| Compound | Space group | System | Theory | Remark | Result | measured |
|---|---|---|---|---|---|---|
| TaY₆O₁₂ | R3̄ | sulfur substitutional on oxygen (next to 4 Y), 4.17% S | r²SCAN | doubtful: a label or description may not fit the structure that was computed | average bond length at the dopant site (4 nearest neighbors) 2.390 Å | - |
| Ni₂CoTi₃ | Immm | - | GGA-PBEsol | - | average volume per atom 13.2 Å3/atom | - |
| Ru₂YLaSi₂ | P4mm | - | SevenNet-0 (machine-learned potential) | - | bulk modulus B0 63 GPa | - |
| InCuPd₂ | P3m1 | (112̄0) surface plane, 7.3 Å film | r²SCAN | - | ⟨dNN⟩ 2.565 Å; vertical distance between the film's topmost and bottommost nuclei 6.978 Å; minimum nearest-neighbour distance 2.415 Å | - |
| LaBrI₂ | Cmcm | free-standing 2D crystal, 1 layer | rVV10 | - | EA 3.95 eV | - |
| AlCo₂Mo | Fm3̄m | (110) surface plane, 8.2 Å film | HSE06 | - | net magnetization 0.73 Bohr magnetons per atom | - |
| Ni₄Ir | - | thin film exposing the (100) face, about 8 Å thick ({310} on the underlying cubic axes), with Pt for the outermost Ni | HSE06 | doubtful | work function Φ 4.88 eV | - |
| CrPt | P4/mmm | - | HSE06 | not the ground state | net magnetization 1.59 Bohr magnetons per atom | - |
| NbTaTi₂C₄ | P4mm | (110) surface plane, 11.0 Å film | r²SCAN | - | DOS near EF (about ±0.2 eV) 0.286 states/eV per atom | - |
| D022 Al₃V | - | yttrium substitutional on vanadium, 1 in 9 | r²SCAN+SOC | - | DOS near EF (about ±0.4 eV) 0.287 states/eV per atom | - |
| Ni4Zn | I4/m | (110) surface, 7.8 Å film | vdW-DF2 | - | DOS near EF (about ±0.2 eV) 1.449 states/eV per atom; degree of spin polarisation around EF -66.55 %; largest atomic spin magnetic moment 0.461 Bohr magnetons | - |
| Al₄CuNi | P3̄m1 | (101̄0) surface plane, 9.8 Å film | r²SCAN | - | ⟨dNN⟩ 2.432 Å; vertical distance between the film's topmost and bottommost nuclei 8.998 Å; minimum nearest-neighbour distance 2.347 Å | - |
| NbSe₃ | P2₁/m | - | HSE06+D3(BJ) | doubtful: it includes the strain energy of another functional's geometry | enthalpy of formation -0.76 eV atom⁻¹ | - |
| Cu₂ErSi₂ | I4/mmm | (100) surface plane, 5.9 Å film | GGA-PBEsol | - | work function Φ 4.18 eV | - |
| WMnCa₂O₆ | P2₁/c | neutral oxygen interstitial, 40-atom cell | PBEsol+DMFT | not the ground state | largest screened d-shell local moment in the paramagnetic phase 4.793 Bohr magnetons; highest instantaneous on-site magnetic moment of the d electrons 4.814 Bohr magnetons | - |
| CdK₂SiTe₄ | - | thin film exposing the (100) face, about 13 Å thick (on the ordered crystal's own axes), with Se for the outermost Te | TASK | - | ionisation energy 5.39 eV | - |
| Mo₄Ta₃ | R3̄m | - | PET-MAD-S 1.6 (machine-learned potential) | - | enthalpy of formation -0.19 eV atom⁻¹ | - |
| ZnCd₃S₂Te₂ | P3m1 | neutral cadmium vacancy (site 3 of 3), 32-atom cell | HSE06 | doubtful: the moment doesn't fit the electron count, so bands are partly filled on this k-mesh | computed largest energy gap near the Fermi level 1.192 eV; computed ε(lowest unoccupied) − ε(highest occupied) 0.000 eV; total magnetic moment per cell 0.999 Bohr magnetons; largest atomic spin magnetic moment 0.150 Bohr magnetons | - |
| Ag₄SbSe₄ | C2/m | (110) surface plane, 11.0 Å film | GGA-PBEsol | - | work function Φ 5.33 eV | - |
| Sc2ZrS3 | P63/mmc | - | r²SCAN | - | DOS near EF (about ±0.4 eV) 0.441 states/eV per atom | - |
| GaIr₂Ti | I4/mmm | - | WC | - | DOS near EF (about ±0.4 eV) 0.280 states/eV per atom | - |
| ScInN2 | C2/c | Si substituting for N (next to 3 In and 3 Sc), 1 in 16 | GGA-PBEsol | doubtful | total magnetic moment per cell 0.238 Bohr magnetons; largest atomic spin magnetic moment 0.057 Bohr magnetons | - |
| Al₄Ga₃ZnBa₂ | P4̄m2 | neutral aluminum vacancy (site 2 of 3), 30-atom cell | GGA-PBEsol | - | DOS near EF (about ±0.4 eV) 0.327 states/eV per atom | - |
| AgAuSb | F4̄3m | neutral carbon at an interstitial site, 24-atom cell, from the pure elements | PET-OMAD-S (machine-learned potential) | - | formation enthalpy 5.11 eV | - |
| PtCoFe | Imm2 | - | GGA-PBEsol | - | lattice constant a 2.632 Å; lattice parameter b 3.568 Å; unit-cell edge length c 7.940 Å; theoretical density 13.80 g/cm³; ⟨dNN⟩ 2.551 Å; minimum nearest-neighbour distance 2.532 Å | - |
| Ag₃CoC₆N₆ | P3̄1m | neutral antisite nitrogen on the carbon sublattice, 32-atom cell | r²SCAN+rVV10 | - | total magnetic moment per cell 1 Bohr magnetons; largest atomic spin magnetic moment 0.666 Bohr magnetons | - |
| Hg₃Cd₂STe₄ | Cm | (010) surface plane, 6.8 Å film | r²SCAN+D4 | - | EA 4.02 eV | - |
| MnCaF₆ | C2/m | (010) surface plane, 8.6 Å film | r²SCAN | - | ionisation energy 7.97 eV | - |
| anti-ThCr2Si2-type BiLa₂O₂ | - | boron substitutional on oxygen, 10% B | LDA | - | DOS near EF (about ±0.4 eV) 0.225 states/eV per atom | - |
| InGa3P2Sb2 | R3m | - | M06-2X | doubtful | computed largest energy gap near the Fermi level 1.590 eV; computed ε(lowest unoccupied) − ε(highest occupied) 1.590 eV | - |
| beta-Sr2SiO4 | P21/c | - | HSE06 | doubtful: it includes the strain energy of another functional's geometry | enthalpy of formation -3.16 eV atom⁻¹ | formation enthalpy -2329 kJ/mol (monoclinic) |
| Ga₂Mg₅Ca | Immm | - | HSE06 | doubtful: it includes the strain energy of another functional's geometry | enthalpy of formation -0.19 eV atom⁻¹ | - |